- Cs3Ac2PaTe6 (space group No. 12): r²SCAN+rVV10 main component Vzz of the EFG tensor at Ac 5.85 ×10²¹ V/m², asymmetry parameter of the electric field gradient at Ac 0.14
- Fr2Na3Cl5 (space group No. 71): r²SCAN+rVV10 n-type DOS effective mass 0.50 m0, electron effective density of states (Nc) at 300 K 8.8e+18 cm⁻³, energy separation between the two lowest conduction bands 1.16 eV, hole effective mass 12 m0, density of states effective mass of holes 14 m0, valence band effective density of states Nv at 300 K 1.4e+21 cm⁻³
- Eu2Mo4O15 (space group No. 2): r2SCAN mean Bader effective charge QB of Eu 2.24 e, mean Bader effective charge QB of Mo 2.78 e, mean Bader effective charge QB of O -1.04 e
- Cs2Pd3Se4 (space group No. 69): r²SCAN + spin-orbit coupling valence-band spin splitting 0.00 meV, valence-band linear Rashba/Dresselhaus spin-splitting coefficient 0.00 eV Å, conduction band spin-splitting energy 0.00 meV, conduction-band spin-splitting constant α 0.00 eV Å
- RbEuCl3 (space group No. 62): r²SCAN+rVV10 volume 32 Å³ per atom
- Ba2BiPuO6 (space group No. 12): r²SCAN shifted to the HSE06 gap refractive index n (λ → ∞) 2.33, ion-clamped dielectric constant 5.43, real part of the complex refractive index at 589 nm 2.51, long-wavelength birefringence 0.030, optical birefringence at 589 nm 0.042, optical absorption edge at 1 μm⁻¹ (direct transitions only) 2.90 eV
- CoIrGaAl (space group No. 99): r2SCAN interband ε2 at 0.5 eV 34, interband ε2 at 0.75 eV 27, interband ε2 at 1 eV 17, interband ε2 at 1.25 eV 18, interband ε2 at 1.5 eV 19, interband ε2 at 2 eV 14
- La2Ir3Ge (space group R-3m): r2SCAN (remark: metallic, and in good metals electrons carry most of the heat) K/μ 4.75, longitudinal speed of sound 3.87 km/s, shear sound velocity 1.57 km/s, average acoustic velocity 1.78 km/s, Debye temperature θD 198 K, κL,min 0.55 W/(m·K)
- Ba2MgPt2 (space group No. 71): r2SCAN main component Vzz of the EFG tensor at Ba 9.08 ×10²¹ V/m², asymmetry parameter of the electric field gradient at Ba 0.75, modulus of the barium nuclear quadrupole coupling e²Qq/h 51.8 MHz, highest Ba NQR frequency 28.2 MHz, main component Vzz of the EFG tensor at Mg 2.84 ×10²¹ V/m², asymmetry parameter of the electric field gradient at Mg 0.94
- SrIr4In2Ge4 (space group No. 121): r2SCAN number of 5d electrons per iridium atom in filled states 8.1, band center ε_5d − E_VBM of occupied Ir states -3.15 eV, number of 5s electrons per indium atom in filled states 1.3, band center ε_5s − E_VBM of occupied In states -5.56 eV, number of 5p electrons per indium atom in filled states 1.9, band center ε_5p − E_VBM of occupied In states -3.83 eV
- Ca2Ir2Zn (space group No. 71): r2SCAN theoretical VBM–CBM gap 0.0 eV
- VFe3Ir12 (space group P4/mmm): r2SCAN formation energy -0.2 eV atom⁻¹
- Sr4SnO6 (space group No. 167): r2SCAN first-order pressure coefficient of the electronic gap 66.8 meV/GPa, theoretical hydrostatic deformation potential of the gap (dE_g/dlnV) -6.45 eV, theoretical volume deformation potential of the minimum direct band gap -5.60 eV, bulk modulus 96.5 GPa
- Li5CuF8 (space group R-3m): r2SCAN mean Bader effective charge QB of Li 0.91 e, mean Bader effective charge QB of Cu 1.74 e, mean Bader effective charge QB of F -0.79 e
- Cd4MnSeS4 (space group No. 82): r²SCAN+rVV10 total magnetic moment per atom 0.0 μB per atom
- Na2MoReO6 (space group No. 14): r²SCAN+U theoretical VBM–CBM gap 0.7 eV